Calculations on the gas-phase dissociative ionization e⁻ + InMe(tBu) → In(tBu) + CH3⁺ + 2 e⁻ with CCSD(T)//ωB97X-D3(BJ) (remark: not checked against measurements) yield a thermochemical threshold energy at 0 K of 10.93 eV.
With r2SCAN-D4//ωB97X-D3(BJ), we obtain for the gas-phase dissociative ionization e⁻ + ZrCl2(NEt2) → ZrCl(NEt2)⁺ (rearranged) + Cl + 2 e⁻ (remark: not checked against measurements) a thermochemical threshold energy at 0 K of 11.15 eV.
With r2SCAN-D4//ωB97X-D3(BJ), we obtain for the gas-phase dissociative electron attachment e⁻ + WCp2 → WCp + Cp⁻ (remark: not checked against measurements; a ground state's spin is unsure; a structure keeps a stray imaginary mode) a thermochemical threshold energy at 0 K of 4.01 eV.
Calculations on the gas-phase electron-impact dissociative ionization PtCl(CO)2 + e⁻ → Cl⁺ + Pt(CO)2 + 2e⁻ with PBE0-D3(BJ)//ωB97X-D3(BJ) (remark: not checked against measurements) yield a thermochemical threshold energy at 0 K of 15.13 eV.